Formula & Symmetry & Case & Theory & Result \\
\hline
IrMgNaO4 & Imma, #74 & 193Ir Mössbauer resonance & r²SCAN & Ir quadrupole splitting 1.41 mm/s; principal EFG component Vzz at the Ir site 8.59 ×10²¹ V/m²; η of the EFG at Ir 0.65 \\
Au2GeSe4Sr & I222, #23 & 197Au Mössbauer resonance & r2SCAN+rVV10 & Au quadrupole splitting -4.26 mm/s; principal EFG component Vzz at the Au site -40.1 ×10²¹ V/m²; η of the EFG at Au 0.00 \\
IrPt5 & Cmmm & 193Ir Mössbauer spectrum & r²SCAN & Ir quadrupole splitting 0.23 mm/s; principal EFG component Vzz at the Ir site 1.37 ×10²¹ V/m²; η of the EFG at Ir 0.71 \\
AuBi2Sr & Cmcm, #63 & 197Au Mössbauer resonance & r2SCAN+rVV10 & Au quadrupole splitting 1.49 mm/s; principal EFG component Vzz at the Au site 14.0 ×10²¹ V/m²; η of the EFG at Au 0.02 \\
As2BaSn & I4/mcm, #140 & 119Sn Mössbauer resonance & r2SCAN+rVV10 & Sn quadrupole splitting 0.13 mm/s; principal EFG component Vzz at the Sn site -1.56 ×10²¹ V/m² \\
LiIrSn4 & I4/mcm & 193Ir Mössbauer spectrum & r²SCAN & Ir quadrupole splitting 0.04 mm/s; principal EFG component Vzz at the Ir site 0.29 ×10²¹ V/m²; η of the EFG at Ir 0.00 \\
MnAu2Zn3 & Cmmm & 197Au Mössbauer spectrum & r²SCAN & Au quadrupole splitting 0.97 mm/s; principal EFG component Vzz at the Au site 8.98 ×10²¹ V/m²; η of the EFG at Au 0.34 \\
LaMgIrZn2 & Imm2 & 193Ir Mössbauer spectrum & r²SCAN & Ir quadrupole splitting -4.52 mm/s; principal EFG component Vzz at the Ir site -29.1 ×10²¹ V/m²; η of the EFG at Ir 0.21 \\
AuCIrSc2 & P4/mmm, #123 & 197Au Mössbauer resonance & r²SCAN & Au quadrupole splitting -0.50 mm/s; principal EFG component Vzz at the Au site -4.75 ×10²¹ V/m²; η of the EFG at Au 0.00 \\
AuRhV3 & I4mm, #107 & 197Au Mössbauer resonance & r²SCAN & Au quadrupole splitting -1.67 mm/s; principal EFG component Vzz at the Au site -15.7 ×10²¹ V/m²; η of the EFG at Au 0.01 \\
Ir4LaY & F-43m, #216 & 193Ir Mössbauer resonance & r²SCAN & Ir quadrupole splitting -3.62 mm/s; principal EFG component Vzz at the Ir site -23.4 ×10²¹ V/m²; η of the EFG at Ir 0.00 \\
AuIrMg2 & P4/mmm, #123 & 193Ir Mössbauer resonance & r²SCAN & Ir quadrupole splitting 0.58 mm/s; principal EFG component Vzz at the Ir site 3.77 ×10²¹ V/m²; η of the EFG at Ir 0.00 \\
BaF6IrNa & P312, #149 & 193Ir Mössbauer resonance & r²SCAN & Ir quadrupole splitting 0.02 mm/s; principal EFG component Vzz at the Ir site 0.117 ×10²¹ V/m²; η of the EFG at Ir 0.00 \\
CaIrZnSn & Cmc21 & 193Ir Mössbauer spectrum & r²SCAN & Ir quadrupole splitting 2.33 mm/s; principal EFG component Vzz at the Ir site 15.0 ×10²¹ V/m²; η of the EFG at Ir 0.21 \\
Ge3Ir2Sr3 & Cmcm, #63 & 193Ir Mössbauer resonance & r²SCAN & Ir quadrupole splitting 2.34 mm/s; principal EFG component Vzz at the Ir site 15.1 ×10²¹ V/m²; η of the EFG at Ir 0.06 \\
AgAu2Gd2Mg3Y & Amm2, #38 & 197Au Mössbauer resonance & r²SCAN & Au quadrupole splitting 2.16 mm/s; principal EFG component Vzz at the Au site 20.3 ×10²¹ V/m²; η of the EFG at Au 0.07 \\